{"compound": "MoGe₂(112̄0) surface", "space_group": "P6₂22", "system": "8.8 Å film", "method": "PBEsol", "surface formation energy [J/m²]": 1.59}
{"compound": "AgP3O8", "space_group": "C2/m", "system": "(110) surface, 4.1 Å film", "method": "PBEsol", "E_vac − E_CBM [eV]": 3.83}
{"compound": "Pt₆AuCu₅(010) surface", "space_group": "Immm", "system": "10.9 Å film", "method": "r²SCAN", "average nearest-neighbor distance [Å]": 2.602, "vertical distance between the film's topmost and bottommost nuclei [Å]": 10.55, "shortest interatomic contact [Å]": 2.540}
{"compound": "Ti₂TaMo₆(010) surface", "space_group": "C2/m", "system": "19.8 Å film", "method": "r²SCAN", "work function Φ [eV]": 4.70}
{"compound": "Rb₂NbCl₄Br₂", "space_group": "I4/mmm", "method": "vdW-DF-cx", "heat of formation [eV per atom]": -2.02}
{"compound": "LaPd4Sn6", "system": "(001) film, about 10 Å thick (on the ordered crystal's own axes), with Pb for the outermost Sn", "method": "r²SCAN", "density of electronic states g(E) within roughly 0.2 eV on either side of the Fermi level [states/eV per atom]": 0.430}
{"compound": "BaSrMgAs₂", "space_group": "Cmc2₁", "method": "PBEsol", "atomic volume [Å³/atom]": 29.6}
{"compound": "CsK₂OCl", "space_group": "P4/mbm", "method": "HSE06", "single-crystal elastic constant C44 [GPa]": 8.65, "ν_VRH": 0.262, "longitudinal wave speed cL in a polycrystal [km s⁻¹]": 3.463, "transverse elastic wave velocity in the polycrystal [km s⁻¹]": 1.967, "Debye temperature from elastic constants [K]": 208.5}
{"compound": "WMo2Se6", "system": "neutral Mo-on-Se antisite (next to 2 Mo and 1 W) in a sheet, 27-atom cell", "method": "HSE06", "remark": "doubtful", "theoretical maximum gap around the Fermi energy [eV]": 1.306}
{"compound": "TiCu₃Al₂(101̄0) surface", "space_group": "P6₃/mmc", "system": "10.6 Å film", "method": "r²SCAN", "work function Φ [eV]": 4.41}
{"compound": "BaSrCdAs₂", "space_group": "Cmc2₁", "method": "PBEsol", "bulk elastic modulus [GPa]": 42}
{"compound": "Zn₂SnO₄(110) surface", "space_group": "Cmmm", "system": "4.8 Å film", "method": "G0W0+BSE", "ground-state direct-exciton binding energy [eV]": 1.285, "EX (lowest bright state) [eV]": 3.534}
{"compound": "NbW₄Mo", "space_group": "Cmm2", "method": "r2SCAN+SOC", "density of electronic states g(E) within roughly 0.2 eV on either side of the Fermi level [states/eV per atom]": 0.410}
{"compound": "Pt₃Cu₄", "space_group": "R3", "system": "Ni_Cu center (site 1 of 2), 1 in 16", "method": "HSE12s", "density of electronic states g(E) within roughly 0.4 eV on either side of the Fermi level [states/eV per atom]": 0.431}
{"compound": "Na₃AuIn₂", "space_group": "Fd3̄m", "system": "In_Au⁰ center, 24-atom cell, from the pure elements", "method": "PET-OMAD-S (machine-learned potential)", "E_f [eV]": 0.60}
{"compound": "YPd₂Zn₄", "space_group": "P4₂/mnm", "system": "V_Zn⁰ center, 28-atom cell", "method": "HSE06", "density of electronic states g(E) within roughly 0.4 eV on either side of the Fermi level [states/eV per atom]": 0.333}
{"compound": "NbMoCo₄", "space_group": "R3̄m", "system": "V_Co⁰ center (site 1 of 3), 36-atom cell, from the pure elements", "method": "PBEsol", "E_f [eV]": 1.83}
{"compound": "Ca₅Ge₃", "space_group": "I4/mcm", "system": "As_Ge center (9-fold site), 1 in 12", "method": "TM", "remark": "doubtful: it includes the strain energy of another functional's geometry", "substitutional energy [eV]": -1.26}
{"compound": "Pd₂Au₃Sn₂(100) surface", "space_group": "C2/m", "system": "13.8 Å film", "method": "PBEsol", "density of electronic states g(E) within roughly 0.2 eV on either side of the Fermi level [states/eV per atom]": 0.311}
{"compound": "NiCu₈Ga₆", "space_group": "R3̄", "method": "PET-OMat-S (machine-learned potential)", "remark": "without LO-TO splitting", "highest optical phonon frequency at Γ [cm⁻¹]": 239}
{"compound": "LuSeO3Cl", "space_group": "Pnma", "method": "HSE06", "theoretical maximum gap around the Fermi energy [eV]": 6.145, "theoretical energy of the lowest unoccupied state relative to the highest occupied state [eV]": 6.145}
{"compound": "ScTaS₄", "space_group": "P2/m", "system": "2D sheet, 2 layers", "method": "r2SCAN-L", "E_vac − E_CBM [eV]": 5.86}
{"compound": "YMnC₂", "space_group": "P6₃/mmc", "system": "Ge_C center, 1 in 16", "method": "HSE06", "density of electronic states g(E) within roughly 0.4 eV on either side of the Fermi level [states/eV per atom]": 0.197, "spin polarisation of the electronic states near the Fermi level [%]": -24.98, "net spin magnetization integrated over the cell [μB]": 27.32, "highest spin moment of any atom [μB]": 3.736}
{"compound": "TiAuAl", "system": "(11-20) film, about 11 Å thick, with Ga for the outermost Al", "method": "r²SCAN", "net spin moment [μB per atom]": 0.31}